Relaxed structures from a DFT study of interstitial H near the interface of ZrO2/SiO2 on Si(001)

They can include metastable forms and reference structures, such as a clean host or a free molecule. Learned potentials proposed many of the starting structures, and made any amorphous part.

A periodic cell (H9O260Si244Zr66, charge +1), relaxed in HSE06:
579
Lattice="10.8885 10.8885 0 -10.8885 10.8885 0 1.0815 -0.3679 38.1182" pbc="T T T"
O -2.56 8.101 0.226
O -8.029 13.603 0.162
O 2.861 13.605 0.163
O -2.559 18.99 0.228
Si -1.423 9.259 0.294
Si -6.853 14.727 0.303
Si 4.037 14.729 0.304
Si -1.423 20.149 0.295
Si 1.6 1.717 0.432
Si 2.009 7.045 0.397
Si 1.603 12.607 0.432
Si 2.011 17.936 0.4
Si -3.681 6.965 0.52
Si -6.777 9.38 0.454
Si 4.11 9.377 0.452
Si -3.68 17.854 0.522
Si -1.705 3.565 0.642
Si -3.379 12.676 0.599
Si 7.512 12.677 0.599
Si -1.706 14.452 0.642
Si 0.249 8.14 1.572
Si -8.056 10.935 1.644
Si 2.833 10.934 1.643
Si 0.249 19.03 1.573
Si 3.03 5.449 1.736
Si -2.406 10.896 1.741
Si 8.482 10.896 1.742
Si -5.214 13.66 1.681
Si 5.676 13.66 1.681
Si 3.031 16.339 1.737
Si -2.574 5.378 1.824
Si -5.248 8.184 1.773
Si 5.64 8.184 1.773
Si -2.573 16.265 1.825
Si 0.109 2.751 1.873
Si 0.11 13.639 1.872
Si -1.096 6.785 3.02
Si -9.355 9.527 3.023
Si 1.534 9.527 3.022
Si -6.613 12.259 3.002
Si 4.276 12.258 3.001
Si -1.096 17.674 3.02
Si 1.566 4.147 3.089
Si -6.542 6.79 3.148
Si 4.346 6.789 3.147
Si -3.85 9.562 3.074
Si 7.037 9.562 3.075
Si 1.565 15.036 3.088
Si -1.099 1.284 3.213
Si -3.96 4.099 3.18
Si -1.098 12.172 3.212
Si -3.96 14.987 3.179
Si -7.971 8.182 4.407
Si -2.477 8.156 4.395
Si 2.918 8.181 4.407
Si -5.254 10.908 4.408
Si 5.635 10.908 4.408
Si -7.954 13.62 4.402
Si 2.934 13.62 4.4
Si -2.477 19.044 4.395
Si -2.534 2.7 4.457
Si 0.219 5.479 4.462
Si -10.627 10.828 4.518
Si 0.262 10.828 4.518
Si -2.534 13.589 4.456
Si 0.22 16.368 4.462
Si -5.241 5.458 4.558
Si -5.24 16.346 4.558
Si -1.15 4.083 5.794
Si 4.259 4.072 5.826
Si -3.826 6.826 5.826
Si 1.574 6.836 5.801
Si -6.598 9.535 5.783
Si -1.145 9.489 5.819
Si 4.291 9.534 5.783
Si -3.9 12.245 5.801
Si 6.989 12.244 5.802
Si -9.277 12.251 5.81
Si 1.612 12.252 5.809
Si -1.15 14.972 5.794
Si 4.258 14.961 5.826
Si -3.826 17.714 5.826
Si 1.574 17.725 5.801
Si -1.145 20.377 5.819
Si -2.519 10.88 7.135
Si 8.37 10.878 7.136
Si 0.219 2.72 7.154
Si -2.489 5.44 7.186
Si 2.918 5.465 7.157
Si -5.221 8.183 7.159
Si 0.215 8.151 7.188
Si 5.668 8.183 7.159
Si -7.931 10.897 7.183
Si 2.959 10.898 7.183
Si -5.242 13.61 7.164
Si 0.22 13.61 7.153
Si 5.645 13.61 7.163
Si -2.489 16.329 7.187
Si 2.917 16.354 7.157
Si 0.215 19.039 7.188
Si -1.166 1.354 8.498
Si -3.881 4.074 8.522
Si 1.569 4.106 8.511
Si -6.587 6.802 8.513
Si 4.303 6.801 8.513
Si -9.31 9.52 8.524
Si -3.855 9.541 8.521
Si 1.58 9.522 8.523
Si 7.036 9.538 8.523
Si -1.165 12.244 8.497
Si -6.569 12.26 8.546
Si 4.323 12.258 8.547
Si -3.878 14.962 8.523
Si 1.568 14.997 8.511
Si -1.137 6.799 8.558
Si -1.137 17.688 8.56
Si 2.959 2.776 9.861
Si -5.233 5.44 9.885
Si 0.22 5.434 9.906
Si 5.657 5.438 9.885
Si -7.928 8.172 9.886
Si -2.515 8.172 9.897
Si 2.961 8.172 9.883
Si 8.375 8.171 9.903
Si -5.187 10.906 9.891
Si 0.177 10.864 9.851
Si 5.705 10.903 9.893
Si 11.064 10.863 9.853
Si -2.527 13.589 9.883
Si 8.357 13.589 9.881
Si 2.961 13.667 9.858
Si 0.22 16.325 9.909
Si 1.567 1.374 11.1
Si 1.572 12.264 11.095
Si -1.19 4.078 11.22
Si -3.893 6.813 11.24
Si 1.594 6.81 11.241
Si 6.999 6.806 11.244
Si -6.524 9.529 11.222
Si 4.37 9.522 11.222
Si -1.186 14.968 11.225
Si 1.594 17.699 11.247
Si 4.324 4.097 11.294
Si -1.176 9.533 11.284
Si 9.714 9.533 11.291
Si -3.854 12.24 11.31
Si 7.035 12.238 11.312
Si 4.323 14.986 11.295
Si -7.913 10.968 12.425
Si 2.982 10.967 12.416
Si 0.182 2.65 12.465
Si 0.196 13.542 12.466
Si -2.537 5.463 12.591
Si 2.974 5.506 12.631
Si 0.225 8.165 12.595
Si -2.538 16.345 12.601
Si 2.976 16.395 12.638
Si 0.229 19.057 12.603
Si -5.194 8.179 12.657
Si 5.696 8.168 12.662
Si -2.551 10.842 12.72
Si 8.34 10.845 12.728
Si -5.202 13.612 12.683
Si 5.683 13.61 12.681
Si 1.542 4.037 13.741
Si 1.679 9.596 13.748
Si -9.213 9.602 13.769
Si 1.554 14.921 13.761
Si -1.096 12.21 13.943
Si -1.151 6.816 13.956
Si -6.602 12.198 13.952
Si 4.287 12.19 13.954
Si 9.79 12.21 13.962
Si 7.026 15.009 14.034
Si -1.147 17.701 13.957
Si -6.625 6.923 14.071
Si 4.268 6.904 14.076
Si -3.863 15.002 14.052
Si -3.873 9.473 14.182
Si 7.017 9.469 14.181
Si 2.634 2.512 15.1
Si 0.052 5.18 15.091
Si 2.632 13.375 15.117
Si 0.055 16.067 15.096
Si 0.571 0.184 15.188
Si -2.159 2.976 15.218
Si -7.601 8.776 15.244
Si 3.284 8.759 15.224
Si 0.563 11.059 15.161
Si -2.148 13.852 15.217
Si -5.016 5.763 15.32
Si 5.874 5.755 15.349
Si -5.782 10.399 15.254
Si 5.102 10.386 15.252
Si -2.637 7.839 15.505
Si 8.256 7.839 15.501
O 1.573 1.391 15.635
O 1.565 12.256 15.643
O -1.044 4.09 15.698
O -1.038 14.972 15.699
O -3.816 6.756 15.807
O 7.077 6.76 15.801
H 0.828 5.807 16.183
H 0.828 16.692 16.192
O 3.068 3.31 16.45
O 0.3 10.218 16.549
O 3.072 14.124 16.497
O -2.686 13.09 16.561
O 8.161 13.122 16.56
O 0.329 21.139 16.591
O 2.484 8.626 16.686
H -5.504 10.827 16.656
H 5.372 10.814 16.656
O 5.136 16.249 16.721
O 2.507 19.547 16.717
O 5.168 5.378 16.77
O -1.971 8.091 17
O -1.966 18.977 16.996
Si 1.29 9.362 17.518
Si 1.304 20.262 17.561
Si 2.606 3.388 17.994
Si 2.608 14.292 18.024
O -4.395 14.4 17.984
O 6.5 14.46 18.024
O 1.095 4.011 18.116
O -0.822 5.948 18.069
Si -2.986 13.61 18.059
Si 7.891 13.631 18.067
O 1.094 14.893 18.144
O -0.817 16.828 18.066
Si -1.085 7.535 18.25
Si -5.545 15.516 18.176
Si 5.342 15.572 18.156
Si -1.081 18.416 18.242
O 0.347 8.29 18.275
O 0.353 19.159 18.265
O -1.629 3.499 18.536
O -1.639 14.397 18.541
O 2.01 10.315 18.619
O -8.23 12.807 18.636
O 3.85 4.204 18.672
Si -0.354 4.519 18.689
O -8.906 10.273 18.723
O 3.848 15.142 18.679
Si -0.365 15.408 18.707
O 2.709 12.889 18.827
O -3.318 12.394 19.043
O 7.514 12.405 19.026
O -4.935 5.666 19.296
O 5.969 5.545 19.361
Si 2.058 11.61 19.571
Si -8.828 11.651 19.569
O -1.849 7.788 19.692
O -1.849 18.652 19.684
O 0.546 12.088 19.931
O 0.555 1.247 19.959
O 6.652 10.109 20.036
O -4.219 10.131 20.052
O -0.126 4.741 20.268
Si -3.328 11.469 20.347
Si 7.536 11.457 20.317
O -0.153 15.626 20.29
O -1.758 11.129 20.626
O 9.116 11.143 20.562
H 3.242 13.756 20.676
Si -4.443 5.281 20.792
O 2.897 11.358 20.925
O -7.959 11.47 20.918
Si -4.505 16.069 20.882
Si -0.496 1.035 21.14
O -3.007 4.619 21.053
Si -0.46 11.903 21.157
O -3.052 15.449 21.201
Si -1.694 8.025 21.293
Zr 5.974 8.799 21.329
Si -1.687 18.892 21.282
Zr -4.902 8.84 21.353
O -4.487 6.719 21.543
O -5.602 15.04 21.519
O 5.377 15.139 21.457
O 6.346 6.651 21.583
O 3.13 13.942 21.62
O -0.526 8.985 21.694
O -3.828 12.149 21.718
O 7.038 12.124 21.696
O 3.256 16.66 21.703
O -0.524 19.851 21.682
O 3.247 5.747 21.766
Zr -1.147 4.49 21.864
Zr -1.145 15.373 21.913
O -0.858 2.424 21.961
O -6.732 8.229 22.016
O 4.142 8.215 21.986
O -0.812 13.305 21.96
O -1.565 6.62 22.147
O -3.037 8.616 22.1
O 7.837 8.567 22.067
Si 3.946 15.273 22.138
O 2.851 3.146 22.236
O -1.555 17.492 22.151
Si 3.895 4.357 22.281
O 1.543 7.678 22.256
O 1.551 18.576 22.254
O 0.171 0.297 22.424
O 0.28 11.2 22.428
Si 3.01 7.169 22.477
Si 3.015 18.065 22.467
O 5.402 10.238 22.649
O -5.494 10.288 22.659
Zr -7.756 11.926 22.831
Zr 3.099 11.824 22.855
O 0.384 4.812 23.239
Zr 0.682 9.208 23.226
Zr 0.695 20.132 23.211
O 0.399 15.716 23.313
Zr -3.322 6.648 23.409
O 2.592 9.916 23.382
O -8.295 9.955 23.37
Zr -3.33 17.509 23.393
Zr 6.566 11.736 23.587
Zr -4.295 11.757 23.609
O 4.839 12.768 23.619
O 1.698 12.982 23.621
O -6.004 12.819 23.667
O 1.598 1.824 23.827
O 3.749 15.286 23.77
O 3.857 4.572 23.937
O -4.46 5.019 23.887
O -2.066 4.891 24.014
Zr -0.395 12.491 24.036
O -2.037 15.781 24.033
O -4.422 15.896 23.951
Zr -0.465 1.553 24.053
O 3.336 7.181 24.143
O -2.417 12.892 24.11
O 8.395 12.884 24.087
O 3.33 18.003 24.133
O -5.023 7.603 24.155
O 5.877 7.593 24.159
Zr -6.443 9.201 24.22
Zr 4.46 9.154 24.222
Zr 1.842 3.833 24.256
Zr 1.802 14.859 24.51
Zr -0.488 6.025 24.834
O 0.55 7.836 24.785
O 10.63 10.629 24.845
O -0.189 10.69 24.848
O 0.581 18.747 24.783
O -2.185 7.455 24.874
Zr -0.536 16.998 24.853
O -2.208 18.362 24.872
O -4.674 10.167 24.986
O 6.185 10.164 24.994
Zr 5.021 5.91 25.116
Zr 7.48 14.509 25.115
Zr 5.018 16.788 25.08
O -7.191 11.213 25.185
O 3.62 11.232 25.167
Zr -3.37 14.511 25.156
O 0.102 3.081 25.353
O 0.142 13.899 25.432
O 1.358 5.483 25.562
O -4.301 12.584 25.606
O 6.541 12.577 25.592
O 1.262 16.417 25.715
Zr 4.505 13.046 25.782
Zr -6.361 13.086 25.807
O 2.708 3.025 25.995
O 5.541 14.89 25.984
Zr 2.129 7.305 26.142
O -7.187 8.768 26.122
O 3.7 8.763 26.121
O 2.707 13.913 26.1
O -5.303 14.897 26.066
Zr 2.139 18.241 26.163
O -4.227 6.264 26.42
O 6.674 6.28 26.467
O 3.738 6.023 26.642
O -2.289 9.779 26.602
O 8.582 9.781 26.632
O 3.714 16.869 26.597
O -1.131 6.008 26.707
O -1.191 16.905 26.713
Zr -2.603 7.595 26.883
Zr 8.26 7.604 26.905
Zr -0.373 10.425 26.919
Zr 10.503 10.435 26.917
Zr -4.082 10.664 26.865
Zr 6.783 10.664 26.872
O 1.462 0.794 26.999
O -2.937 3.749 27.015
O 1.276 9.12 27.009
Zr 3.018 10.449 27.039
Zr -7.869 10.483 27.03
O 1.466 11.654 27.032
O 1.276 20.031 27.009
O -2.912 14.65 27.053
O -0.966 1.473 27.161
O -0.963 12.337 27.234
Zr 0.929 2.737 27.265
O 4.709 11.758 27.431
Zr 0.93 13.577 27.392
O -6.182 11.793 27.451
O -4.387 8.842 27.691
O 6.477 8.844 27.701
Zr -4.397 4.921 28.009
Zr -4.405 15.812 28.037
O -0.93 7.955 28.126
O -0.918 18.835 28.132
O 1.881 6.872 28.19
O 1.954 17.819 28.213
O -0.519 3.939 28.32
O -3.646 12.037 28.307
O 7.246 12.046 28.292
O -0.525 14.827 28.352
O 2.237 3.768 28.454
Zr 8.878 13.39 28.539
O 2.228 14.682 28.508
Zr -2.028 13.387 28.561
O -5.99 14.576 28.614
O 4.913 14.569 28.578
Zr 3.347 5.473 28.652
O -2.881 6.196 28.657
Zr 3.364 16.376 28.658
O -2.896 17.099 28.699
Zr -0.945 5.886 28.882
Zr -0.967 16.774 28.903
O -5.686 6.413 28.959
O 5.189 6.405 28.993
O -8.107 9.712 29.015
O 2.793 9.684 29.02
O -0.266 10.336 29.019
O 10.608 10.347 29.012
Zr 0.825 8.523 29.131
Zr 0.821 19.419 29.134
Zr 5.597 12.783 29.35
Zr -5.301 12.779 29.359
O 0.872 1.892 29.523
Zr -5.111 8.348 29.546
O 0.899 12.774 29.525
Zr 5.772 8.336 29.555
O -3.606 14.36 29.574
O 7.293 14.364 29.552
O -5.491 10.501 29.798
O 5.401 10.508 29.803
O -7.174 12.407 30.032
O 3.721 12.412 30.024
O 0.141 6.967 30.253
O 0.155 17.846 30.251
Zr 2.326 2.97 30.366
O 9.224 12.748 30.422
O -1.645 12.753 30.441
Zr 2.349 13.867 30.397
O 2.85 5.109 30.524
O 2.914 16 30.542
O -3.51 8.231 30.553
O 7.38 8.241 30.555
Zr -7.289 10.37 30.677
Zr 3.607 10.371 30.678
Zr 10.871 11.382 30.749
Zr -0.01 11.372 30.758
O -1.341 4.64 30.93
O -1.35 15.541 30.943
O 0.916 9.372 31.044
O 0.907 20.263 31.041
O -6.457 8.496 31.063
O 4.434 8.503 31.074
O -5.046 13.38 31.422
O 5.837 13.4 31.409
Zr -2.978 14.144 31.588
Zr 7.912 14.148 31.572
O 1.935 0.877 31.769
O 1.943 11.774 31.771
O 1.056 3.69 31.858
O 1.058 14.6 31.851
Si -3.182 8.425 32.123
Si 7.707 8.43 32.126
O 3.519 3.406 32.222
Si -0.309 4.506 32.155
O 3.512 14.286 32.249
Si -0.311 15.406 32.162
O -3.82 4.945 32.267
Zr 0.27 7.899 32.338
O -3.822 15.829 32.276
Zr 0.271 18.793 32.341
O 2.42 7.223 32.436
O -1.718 7.875 32.376
O 9.867 10.991 32.449
O 2.421 18.117 32.44
O -1.715 18.768 32.374
O -3.436 9.968 32.505
O 7.452 9.972 32.509
O -1.017 10.974 32.451
Zr 2.52 5.193 32.652
Si -6.066 13.491 32.691
Si 4.832 13.492 32.694
Zr 2.525 16.092 32.66
O 0.345 5.837 32.776
O -3.062 12.607 32.813
O 7.815 12.614 32.801
O 0.344 16.734 32.789
O -4.371 7.601 32.945
O 6.522 7.601 32.947
O -7.706 9.854 32.865
O 3.183 9.855 32.866
O 4.252 12.009 33.043
Si -2.482 11.142 33.116
Si 8.403 11.152 33.112
O -6.652 12.015 33.05
O 4.744 5.967 33.165
Zr -6.818 7.981 33.164
Zr 4.063 7.977 33.168
Si -8.163 11.38 33.159
Si 2.736 11.382 33.16
O 4.743 16.853 33.164
O -1.105 3.612 33.283
Si -4.501 5.954 33.295
Si 6.388 5.956 33.3
O -1.098 14.501 33.286
O -5.464 14.189 34.034
O 5.436 14.188 34.036
O 0.288 8.722 34.134
O 0.287 19.617 34.136
O 1.912 0.795 34.483
O 1.921 11.689 34.482
O 2.424 5.233 34.604
O 2.43 16.125 34.61
O -3.689 5.846 34.702
O -2.62 10.966 34.735
O 8.266 10.976 34.731
O -3.688 16.736 34.706
Si -0.893 3.447 34.939
Si -0.89 14.334 34.943
O 3.404 7.635 35.01
O 3.414 18.526 35.008
O 0.628 2.886 35.289
O 0.633 13.777 35.29
O -1.634 7.466 35.445
O -1.629 18.353 35.446
O 3.488 2.523 35.52
O -1.251 4.915 35.499
O -2.082 13.394 35.45
O 3.493 13.417 35.519
O 8.8 13.401 35.451
O -1.251 15.8 35.503
Si 1.958 1.943 35.639
Si 2.434 6.472 35.643
Si -0.145 8.144 35.574
Si 1.964 12.836 35.639
Si -5.776 13.671 35.567
Si 5.117 13.675 35.569
Si 2.442 17.367 35.645
Si -0.143 19.036 35.575
Si -2.402 6.061 35.682
O -4.677 12.458 35.702
O 6.21 12.458 35.709
Si -2.4 16.949 35.685
Si -3.066 12.136 35.758
Si 7.822 12.14 35.76
O 0.93 6.994 35.925
O 0.938 17.891 35.924
O -0.088 9.218 36.815
O -5.453 14.669 36.815
O 5.438 14.674 36.817
O -0.089 20.109 36.816
O 1.881 1.239 37.094
O 2.865 5.904 37.099
O 1.886 12.129 37.093
O 2.869 16.797 37.1
O -3.028 5.999 37.176
O -3.027 16.889 37.178
O -2.73 11.682 37.259
O 8.163 11.682 37.258
H -0.152 3.618 37.427
H -5.049 9.585 37.361
H 5.839 9.582 37.359
H -0.152 14.505 37.427
O -6.78 7.883 38.093
O 4.108 7.879 38.091
